Relaxed structures from a DFT study of HCO adsorbed on Ru(0001) precovered with 1.3 dmbd per nm²

They can include metastable forms and reference structures, such as a clean host or a free molecule. Learned potentials proposed many of the starting structures, and made any amorphous part.

A slab (C13H21ORu100), relaxed in rev-vdW-DF2 with the first 50 atoms held:
135
Lattice="13.5531 0 0 -6.7765 11.7373 0 0 0 25" pbc="T T F"
Ru 0 1.565 6
Ru 2.711 1.565 6
Ru 5.421 1.565 6
Ru 8.132 1.565 6
Ru 10.842 1.565 6
Ru -1.355 3.912 6
Ru 1.355 3.912 6
Ru 4.066 3.912 6
Ru 6.777 3.912 6
Ru 9.487 3.912 6
Ru -2.711 6.26 6
Ru 0 6.26 6
Ru 2.711 6.26 6
Ru 5.421 6.26 6
Ru 8.132 6.26 6
Ru -4.066 8.607 6
Ru -1.355 8.607 6
Ru 1.355 8.607 6
Ru 4.066 8.607 6
Ru 6.776 8.607 6
Ru -5.421 10.955 6
Ru -2.711 10.955 6
Ru 0 10.955 6
Ru 2.711 10.955 6
Ru 5.421 10.955 6
Ru 1.355 0.782 8.138
Ru 4.066 0.782 8.138
Ru 6.777 0.782 8.138
Ru 9.487 0.782 8.138
Ru 12.198 0.782 8.138
Ru 0 3.13 8.138
Ru 2.711 3.13 8.138
Ru 5.421 3.13 8.138
Ru 8.132 3.13 8.138
Ru 10.843 3.13 8.138
Ru -1.355 5.477 8.138
Ru 1.355 5.477 8.138
Ru 4.066 5.477 8.138
Ru 6.777 5.477 8.138
Ru 9.487 5.477 8.138
Ru -2.711 7.825 8.138
Ru 0 7.825 8.138
Ru 2.711 7.825 8.138
Ru 5.421 7.825 8.138
Ru 8.132 7.825 8.138
Ru -4.066 10.172 8.138
Ru -1.355 10.172 8.138
Ru 1.355 10.172 8.138
Ru 4.066 10.172 8.138
Ru 6.777 10.172 8.138
Ru 5.421 1.564 10.236
Ru 1.346 3.916 10.239
Ru 0.007 1.582 10.27
Ru 2.712 1.571 10.287
Ru 8.131 1.563 10.279
Ru 10.841 1.576 10.273
Ru -1.355 3.914 10.27
Ru 4.079 3.902 10.278
Ru 6.77 3.912 10.27
Ru 9.499 3.92 10.277
Ru -2.711 6.258 10.267
Ru -0.004 6.259 10.286
Ru 2.711 6.268 10.271
Ru 5.433 6.262 10.282
Ru 8.13 6.262 10.282
Ru -4.075 8.618 10.266
Ru -1.349 8.606 10.273
Ru 1.36 8.614 10.262
Ru 4.073 8.61 10.26
Ru 6.773 8.614 10.275
Ru -2.714 10.943 10.273
Ru 2.72 10.943 10.278
Ru 5.415 10.949 10.268
Ru -5.419 10.953 10.273
Ru 0.002 10.958 10.281
Ru 4.057 0.747 12.348
Ru 1.355 0.808 12.343
Ru 9.464 0.803 12.322
Ru 12.217 0.801 12.326
Ru 8.171 3.143 12.331
Ru 1.38 5.508 12.324
Ru 4.053 5.513 12.342
Ru 6.813 5.483 12.332
Ru 9.444 5.491 12.338
Ru 2.674 7.843 12.314
Ru 5.431 7.793 12.337
Ru 8.155 7.803 12.33
Ru -1.351 10.14 12.332
Ru -4.025 10.151 12.329
Ru 1.334 10.178 12.33
Ru 6.812 0.779 12.351
Ru 0.028 3.131 12.383
Ru 5.451 3.113 12.436
Ru 10.813 3.116 12.404
Ru -1.365 5.493 12.425
Ru -2.723 7.838 12.351
Ru 0.021 7.833 12.356
Ru 4.039 10.176 12.429
Ru 6.783 10.196 12.412
Ru 2.722 3.15 12.454
H -1.361 7.061 13.454
C -1.33 3.939 13.794
C 5.249 1.654 14.092
C 2.955 4.587 14.148
C 6.645 11.669 14.129
H 4.392 0.88 14.225
H 12.531 0.612 14.323
H 3.811 5.356 14.252
H 0.766 0.439 14.543
C 4.856 2.998 14.504
C 3.368 3.241 14.522
H 6.157 1.222 14.566
H 2.059 5.003 14.647
H 5.682 7.549 14.568
C 5.144 9.698 14.618
C 6.488 10.276 14.554
C 3.943 10.476 14.602
H 3.989 11.543 14.84
O -1.28 3.797 14.989
H 3.051 9.985 15
H 3.998 7.921 15.086
C 5.035 8.278 15.119
H -4.998 10.136 15.163
H 7.695 8.592 15.255
H 6.767 3.49 15.405
C 7.584 9.676 15.407
H 2.704 1.421 15.515
H 1.481 2.722 15.466
C 5.7 3.724 15.532
H 5.589 4.816 15.453
C 2.556 2.51 15.571
H 5.389 8.225 16.166
H 7.377 9.854 16.48
H 2.869 2.835 16.582
H 5.396 3.427 16.554

A slab (C13H21ORu100), relaxed in rev-vdW-DF2 with the first 50 atoms held:
135
Lattice="13.5531 0 0 -6.7765 11.7373 0 0 0 25" pbc="T T F"
Ru 0 1.565 6
Ru 2.711 1.565 6
Ru 5.421 1.565 6
Ru 8.132 1.565 6
Ru 10.842 1.565 6
Ru -1.355 3.912 6
Ru 1.355 3.912 6
Ru 4.066 3.912 6
Ru 6.777 3.912 6
Ru 9.487 3.912 6
Ru -2.711 6.26 6
Ru 0 6.26 6
Ru 2.711 6.26 6
Ru 5.421 6.26 6
Ru 8.132 6.26 6
Ru -4.066 8.607 6
Ru -1.355 8.607 6
Ru 1.355 8.607 6
Ru 4.066 8.607 6
Ru 6.776 8.607 6
Ru -5.421 10.955 6
Ru -2.711 10.955 6
Ru 0 10.955 6
Ru 2.711 10.955 6
Ru 5.421 10.955 6
Ru 1.355 0.782 8.138
Ru 4.066 0.782 8.138
Ru 6.777 0.782 8.138
Ru 9.487 0.782 8.138
Ru 12.198 0.782 8.138
Ru 0 3.13 8.138
Ru 2.711 3.13 8.138
Ru 5.421 3.13 8.138
Ru 8.132 3.13 8.138
Ru 10.843 3.13 8.138
Ru -1.355 5.477 8.138
Ru 1.355 5.477 8.138
Ru 4.066 5.477 8.138
Ru 6.777 5.477 8.138
Ru 9.487 5.477 8.138
Ru -2.711 7.825 8.138
Ru 0 7.825 8.138
Ru 2.711 7.825 8.138
Ru 5.421 7.825 8.138
Ru 8.132 7.825 8.138
Ru -4.066 10.172 8.138
Ru -1.355 10.172 8.138
Ru 1.355 10.172 8.138
Ru 4.066 10.172 8.138
Ru 6.777 10.172 8.138
Ru -0.006 10.949 10.232
Ru -0.011 1.574 10.276
Ru 2.711 1.571 10.25
Ru 5.428 1.556 10.28
Ru 8.127 1.57 10.278
Ru 10.851 1.568 10.273
Ru -1.355 3.907 10.274
Ru 1.36 3.921 10.287
Ru 4.06 3.921 10.271
Ru 6.787 3.919 10.285
Ru 9.491 3.911 10.273
Ru -2.716 6.266 10.267
Ru 0.009 6.264 10.271
Ru 2.714 6.265 10.265
Ru 5.427 6.263 10.258
Ru 8.129 6.271 10.272
Ru -4.067 8.607 10.274
Ru -1.358 8.596 10.276
Ru 1.356 8.609 10.28
Ru 4.08 8.597 10.285
Ru 6.773 8.602 10.267
Ru -5.413 10.97 10.267
Ru -2.709 10.96 10.29
Ru 2.71 10.957 10.29
Ru 5.413 10.967 10.26
Ru 1.342 0.811 12.326
Ru 0.034 3.153 12.332
Ru 2.696 3.152 12.341
Ru 5.412 3.171 12.34
Ru 8.128 3.156 12.326
Ru 9.52 5.444 12.331
Ru -1.367 5.484 12.335
Ru 1.366 5.49 12.34
Ru 4.035 5.501 12.317
Ru 6.794 5.452 12.333
Ru -2.67 7.803 12.329
Ru 0.005 7.786 12.336
Ru 2.688 7.832 12.329
Ru -4.066 10.192 12.346
Ru 1.379 10.159 12.343
Ru 4.036 10.15 12.319
Ru 6.8 10.236 12.333
Ru 6.792 0.768 12.429
Ru 9.493 0.783 12.363
Ru 12.269 0.805 12.417
Ru 10.869 3.177 12.423
Ru 5.398 7.828 12.436
Ru 8.132 7.851 12.409
Ru -1.367 10.136 12.354
Ru 4.078 0.808 12.451
C 11.207 1.786 13.97
C 4.297 2.246 14.142
C 7.998 9.327 14.12
C -0.167 11.066 14.103
H 5.147 3.02 14.248
H -1.009 10.28 14.236
O 10.149 1.056 14.294
H 7.117 10.023 14.315
C 6.202 0.668 14.508
C 4.713 0.903 14.518
H -4.65 9.821 14.537
H 3.397 2.66 14.635
H 6.988 5.235 14.644
C 6.464 7.383 14.625
C 7.82 7.938 14.55
C 5.276 8.178 14.601
H 0.752 10.652 14.572
H 11.796 2.144 14.84
H 5.334 9.248 14.825
H 4.375 7.705 15.002
H 5.297 5.624 15.107
C 6.336 5.976 15.163
H -3.669 7.772 15.163
H 9.001 6.242 15.265
H 2.826 0.362 15.441
H 8.103 1.204 15.415
H 6.896 2.506 15.444
C 8.907 7.329 15.409
C 7.032 1.416 15.53
H -2.713 10.817 15.516
C 3.902 0.167 15.565
H 6.655 5.954 16.222
H 8.702 7.516 16.481
H 4.197 0.504 16.576
H 6.723 1.122 16.552

A slab (C13H21ORu100), relaxed in rev-vdW-DF2 with the first 50 atoms held:
135
Lattice="13.5531 0 0 -6.7765 11.7373 0 0 0 25" pbc="T T F"
Ru 0 1.565 6
Ru 2.711 1.565 6
Ru 5.421 1.565 6
Ru 8.132 1.565 6
Ru 10.842 1.565 6
Ru -1.355 3.912 6
Ru 1.355 3.912 6
Ru 4.066 3.912 6
Ru 6.777 3.912 6
Ru 9.487 3.912 6
Ru -2.711 6.26 6
Ru 0 6.26 6
Ru 2.711 6.26 6
Ru 5.421 6.26 6
Ru 8.132 6.26 6
Ru -4.066 8.607 6
Ru -1.355 8.607 6
Ru 1.355 8.607 6
Ru 4.066 8.607 6
Ru 6.776 8.607 6
Ru -5.421 10.955 6
Ru -2.711 10.955 6
Ru 0 10.955 6
Ru 2.711 10.955 6
Ru 5.421 10.955 6
Ru 1.355 0.782 8.138
Ru 4.066 0.782 8.138
Ru 6.777 0.782 8.138
Ru 9.487 0.782 8.138
Ru 12.198 0.782 8.138
Ru 0 3.13 8.138
Ru 2.711 3.13 8.138
Ru 5.421 3.13 8.138
Ru 8.132 3.13 8.138
Ru 10.843 3.13 8.138
Ru -1.355 5.477 8.138
Ru 1.355 5.477 8.138
Ru 4.066 5.477 8.138
Ru 6.777 5.477 8.138
Ru 9.487 5.477 8.138
Ru -2.711 7.825 8.138
Ru 0 7.825 8.138
Ru 2.711 7.825 8.138
Ru 5.421 7.825 8.138
Ru 8.132 7.825 8.138
Ru -4.066 10.172 8.138
Ru -1.355 10.172 8.138
Ru 1.355 10.172 8.138
Ru 4.066 10.172 8.138
Ru 6.777 10.172 8.138
Ru 5.421 1.564 10.236
Ru 1.34 3.918 10.246
Ru 6.771 8.606 10.239
Ru 2.703 10.952 10.249
Ru 0.014 1.575 10.27
Ru 2.707 1.569 10.283
Ru 8.128 1.565 10.282
Ru 10.843 1.573 10.274
Ru -1.355 3.912 10.268
Ru 4.079 3.904 10.278
Ru 6.77 3.911 10.273
Ru 9.495 3.922 10.273
Ru -2.71 6.257 10.266
Ru -0.003 6.258 10.285
Ru 2.711 6.269 10.274
Ru 5.428 6.254 10.272
Ru 8.13 6.261 10.283
Ru -4.075 8.614 10.276
Ru -1.35 8.606 10.275
Ru 1.364 8.618 10.268
Ru 4.066 8.616 10.276
Ru -2.717 10.942 10.271
Ru 5.431 10.943 10.281
Ru -5.424 10.954 10.271
Ru -0.001 10.958 10.279
Ru 4.044 0.748 12.344
Ru 1.353 0.799 12.334
Ru 9.463 0.8 12.333
Ru 12.202 0.792 12.336
Ru 8.169 3.143 12.328
Ru 1.377 5.51 12.327
Ru 4.055 5.511 12.342
Ru 6.807 5.454 12.328
Ru 9.445 5.488 12.331
Ru -2.719 7.835 12.349
Ru 5.412 7.805 12.343
Ru 2.682 7.855 12.328
Ru -1.345 10.141 12.33
Ru -4.042 10.181 12.331
Ru 1.332 10.165 12.331
Ru 6.803 0.779 12.35
Ru 0.021 3.101 12.387
Ru 5.445 3.11 12.443
Ru 10.807 3.144 12.396
Ru 2.718 3.153 12.442
Ru -1.36 5.494 12.425
Ru 0.024 7.835 12.354
Ru 8.159 7.81 12.351
Ru 4.079 10.202 12.448
Ru 6.807 10.16 12.444
H -1.352 7.059 13.455
C -1.334 3.942 13.793
C 5.221 1.652 14.097
C 2.93 4.588 14.147
C 6.595 8.704 14.104
C 4.308 11.637 14.147
H 4.365 0.877 14.224
H 5.739 7.929 14.226
H 11.935 0.672 14.253
H 3.781 5.357 14.262
C 4.823 2.994 14.509
C 3.336 3.239 14.516
C 6.199 10.044 14.516
C 4.713 10.292 14.522
H 10.183 0.32 14.631
H 6.127 1.221 14.574
H 2.028 5.003 14.636
H 7.502 8.271 14.578
O -1.31 3.801 14.989
H 2.616 1.398 15.431
H 1.434 2.728 15.426
H 6.727 3.483 15.425
H 4.002 8.449 15.444
H 2.808 9.762 15.413
H -5.45 10.538 15.424
H 0.146 0.131 15.46
C 2.502 2.487 15.532
C 5.66 3.723 15.54
H 5.555 4.815 15.453
C 3.877 9.539 15.536
C 7.036 10.777 15.544
H 2.817 2.766 16.556
H 5.344 3.433 16.56
H 4.178 9.829 16.561
H 6.726 10.485 16.566

A slab (C13H21ORu100), relaxed in rev-vdW-DF2 with the first 50 atoms held:
135
Lattice="13.5531 0 0 -6.7765 11.7373 0 0 0 25" pbc="T T F"
Ru 0 1.565 6
Ru 2.711 1.565 6
Ru 5.421 1.565 6
Ru 8.132 1.565 6
Ru 10.842 1.565 6
Ru -1.355 3.912 6
Ru 1.355 3.912 6
Ru 4.066 3.912 6
Ru 6.777 3.912 6
Ru 9.487 3.912 6
Ru -2.711 6.26 6
Ru 0 6.26 6
Ru 2.711 6.26 6
Ru 5.421 6.26 6
Ru 8.132 6.26 6
Ru -4.066 8.607 6
Ru -1.355 8.607 6
Ru 1.355 8.607 6
Ru 4.066 8.607 6
Ru 6.776 8.607 6
Ru -5.421 10.955 6
Ru -2.711 10.955 6
Ru 0 10.955 6
Ru 2.711 10.955 6
Ru 5.421 10.955 6
Ru 1.355 0.782 8.138
Ru 4.066 0.782 8.138
Ru 6.777 0.782 8.138
Ru 9.487 0.782 8.138
Ru 12.198 0.782 8.138
Ru 0 3.13 8.138
Ru 2.711 3.13 8.138
Ru 5.421 3.13 8.138
Ru 8.132 3.13 8.138
Ru 10.843 3.13 8.138
Ru -1.355 5.477 8.138
Ru 1.355 5.477 8.138
Ru 4.066 5.477 8.138
Ru 6.777 5.477 8.138
Ru 9.487 5.477 8.138
Ru -2.711 7.825 8.138
Ru 0 7.825 8.138
Ru 2.711 7.825 8.138
Ru 5.421 7.825 8.138
Ru 8.132 7.825 8.138
Ru -4.066 10.172 8.138
Ru -1.355 10.172 8.138
Ru 1.355 10.172 8.138
Ru 4.066 10.172 8.138
Ru 6.777 10.172 8.138
Ru 2.708 1.567 10.249
Ru 0 10.952 10.231
Ru -0.009 1.573 10.27
Ru 5.426 1.555 10.277
Ru 8.13 1.572 10.265
Ru 10.846 1.562 10.277
Ru -1.352 3.909 10.271
Ru 1.355 3.915 10.282
Ru 4.06 3.921 10.272
Ru 6.785 3.916 10.28
Ru 9.487 3.91 10.284
Ru -2.715 6.267 10.27
Ru 0.01 6.262 10.268
Ru 2.711 6.263 10.268
Ru 5.425 6.262 10.26
Ru 8.123 6.272 10.27
Ru -4.068 8.608 10.273
Ru -1.358 8.596 10.273
Ru 1.354 8.608 10.282
Ru 4.077 8.596 10.281
Ru 6.772 8.604 10.264
Ru -5.411 10.97 10.268
Ru -2.71 10.961 10.291
Ru 2.715 10.957 10.285
Ru 5.41 10.966 10.27
Ru 1.338 0.815 12.326
Ru 0.034 3.14 12.335
Ru 2.69 3.15 12.339
Ru 8.12 3.15 12.327
Ru 5.414 3.166 12.341
Ru 6.784 5.448 12.331
Ru 1.365 5.479 12.339
Ru 4.032 5.497 12.317
Ru 9.494 5.466 12.341
Ru -2.668 7.815 12.328
Ru 0.001 7.785 12.333
Ru 2.688 7.83 12.331
Ru -1.361 10.136 12.348
Ru -4.069 10.193 12.348
Ru 1.391 10.173 12.349
Ru 4.04 10.158 12.321
Ru 6.802 10.228 12.332
Ru 6.807 0.764 12.433
Ru 9.483 0.781 12.39
Ru 12.243 0.773 12.405
Ru 10.842 3.15 12.424
Ru -1.347 5.492 12.35
Ru 5.396 7.828 12.43
Ru 8.132 7.848 12.406
Ru 4.077 0.806 12.451
H -2.706 4.715 13.468
C 10.849 1.57 13.801
C 4.311 2.242 14.145
C 8.007 9.333 14.117
C -0.174 11.045 14.096
H 5.164 3.015 14.247
H -1.03 10.271 14.227
H 7.122 10.021 14.32
C 6.212 0.652 14.505
C 4.725 0.899 14.52
H -4.643 9.832 14.532
H 3.415 2.658 14.642
C 6.495 7.374 14.63
C 7.843 7.942 14.55
C 5.298 8.156 14.599
H 0.735 10.615 14.57
H 7.038 5.231 14.655
H 5.346 9.226 14.825
O 10.843 1.497 15.001
H 4.403 7.674 15.002
H 5.343 5.606 15.118
H -3.64 7.791 15.147
C 6.379 5.967 15.171
H 9.037 6.258 15.275
H 2.835 0.369 15.446
H 8.122 1.143 15.42
H 6.954 2.479 15.428
C 8.94 7.346 15.406
C 7.056 1.387 15.527
H -2.711 10.815 15.518
C 3.91 0.166 15.567
H 6.698 5.954 16.23
H 8.742 7.546 16.477
H 4.21 0.5 16.578
H 6.737 1.112 16.55
